α-cristobalite SiO2(101) with 4.9 single silanols per nm², gain peak (mostly the O-H stretch of hydrogen-bonded OH bonded to Hf and Si) in the infrared difference spectrum (after less before, reacting groups only, field normal to the surface, 20 cm-1 line width) of the step Hf-O-H* + InMe3 → Hf-O-InMe2* + CH4 (earlier: HfCl4 binds at O-H and loses Cl as HCl, then H2O replaces the grafted group's Cl with OH, releasing HCl (three times)), 1.6 nm² cell by r²SCAN+rVV10 (remark: not checked against measurements; the product may have lower forms) → per-cell gain in infrared absorption intensity, given as that of one equally tall line 26 km/mol
amorphous In-Zn oxide (In:Zn = 2:1), Zn atom (bonded to 4 O; 3.00 Å from the defect) at an O vacancy holding one H (charge -1; as H on metal; the missing O was bonded to 3 In; nearest metals In at 1.9 Å, In at 2.0 Å, In at 2.7 Å, Zn at 3.0 Å and Zn at 3.1 Å) by r2SCAN (remark: such values missed their lab check; a learned potential made the glass; it may ionize in a larger cell; metals trap two of the electrons, and in HSE06 such forms are almost never as stable as charge +1) → ⁶⁷Zn NQCC (C_Q) -17.4 MHz, quadrupolar asymmetry parameter η_Q 0.66
non-crystalline In–Ga–Zn oxide with [In]:[Ga]:[Zn] = 2:1:2, O atom (neighbours Ga at 1.81 Å (which has 4 O), Zn at 2.00 Å (4 O), In at 2.11 Å (5 O)), undefected host, quenched structure no. 6, broadening width 1 eV, energies corrected to reproduce the experimental peak in ZnO by r²SCAN with half a core hole (remark: such values missed their lab check; a learned potential made the glass) → rising-edge energy at 0.25 Mb in the O K-edge absorption spectrum 532.30 eV, center of gravity of the O K-edge absorption from 528 to 548 eV 538.64 eV, energy position of peak 1 of 3 in the O K-edge X-ray absorption near-edge structure 534.6 eV, energy of the 2nd of 3 peaks in the O K-edge XANES 536.9 eV, O K-edge photoabsorption peak location (no. 3 of 3) 544.5 eV
single C atom inserted into amorphous Ru70Ta30, in one cell, at the most stable site, with nearby atoms Ru 2.07, Ru 2.09, Ru 2.14, Ru 2.19, Ta 2.31, Ta 2.35, Ta 2.43 Å away by r2SCAN (remark: a learned potential made the glass) → QTAIM charge on C -1.19 e, approximate partial atomic volume of carbon 5.9 Å^3, largest displacement of any host atom (here Ru) 0.71 Å
gaseous CrCp(OH)⁻, anion of: (cyclopentadienyl)(hydroxo)chromium by ωB97M-V//ωB97X-D3(BJ) → 2S+1 (ground state) 6
zinc telluride (ZnTe) (F-43m), point defect Sc_Zn, net magnetization 0 μB (q = +1), 1 μB (q = 0) by DD-r²SCAN → total mass-weighted distortion ΔQ (+1/0) 2.12 amu^½ Å, maximum atomic displacement between charge states +1 and 0 0.06 Å
clean Ir(111), ordered monolayer of the amine C18H39N (R-NH2 → RNH2*, R = octadecyl) by rev-vdW-DF2 (remark: this kind of calculation missed its lab check) → grafting density σ with minimum energy per molecule (σ = 3.93, 4.49 or 5.24) 3.93 molecules/nm²
wurtzite aluminum nitride (P63mc), Si_Al-Va_N associate, charge -3, spin 1/2, about Cs symmetry, nucleus: Al with 4 N at 1.83 to 2.03 Å, 2.77 Å from the atom with the most spin by HSE06 (remark: the isotropic part lacks core polarization) → smallest-magnitude principal value of the ²⁷Al hyperfine tensor -5.27 MHz, intermediate-magnitude principal component of A(²⁷Al) -5.70 MHz, principal ²⁷Al hyperfine coupling of largest magnitude -5.84 MHz